Calculated properties

Au6 In1 Sr2 in Fm-3m by r2SCAN meta-GGA => a-axis lattice constant 9.514 angstrom, volumetric mass density 11.35 g/cm3, mean nearest-neighbour (NN) spacing 2.865 angstrom
SrP in P63/mmc, started as NiAs type by MS-PBEl (remark: doubtful: it includes the strain energy of another functional's geometry) => ΔEf -0.61 eV/atom
CsBrF6 (cesium hexafluorobromate) in R-3m by HSE06 hybrid DFT => calculated min. direct gap 5.418 eV
Cd1 Pb1 Se2 in P3m1 by SevenNet-l3i5 (machine-learned potential) => cell volume per atom 34.8 Å3/atom
Ag3 Bi1 Ca3 P2 in P-6 by DFT-LDA => C44 42.55 GPa, Poisson's ratio νH in the Hill approximation 0.268, longitudinal wave speed cL in a polycrystal 4.474 km s⁻¹, polycrystalline transverse sound velocity 2.517 km s⁻¹, Debye temperature ΘD from the average sound velocity 304.4 K
ordered Cs2Cd0.5Zn0.5Si in C2/m by revM06 => calculated min. direct gap 2.023 eV
Au5 Cl2 P1 S4 in Cm by GGA-PBEsol => cell volume per atom 22.1 Å3/atom
Mo1 N2 Nb1 Zr1 in R3m by BEEF-vdW => density of states within about 0.2 eV of the Fermi energy 0.430 states/eV per atom
Hf4MoWPb2 in P4/mmm, +3% biaxial strain in the (100) plane, other dimensions held by r2SCAN meta-GGA => density of states within about 0.2 eV of the Fermi energy 0.486 states/eV per atom, mean biaxial stress (tension positive) 7.061 GPa
HfTa2VO8 in C222 by GGA-PBEsol => total magnetic moment per atom 0.21 μB per atom
Na2MnS2 in Ibam by HSE06 hybrid DFT (remark: not the ground state) => total magnetic moment per atom 1.00 μB per atom
B1 Mg2 N3 Zn1 in P6_3/mmc, -0.75% biaxial strain in the (0001) plane by r2SCAN meta-GGA => cell volume per atom 11.9 Å3/atom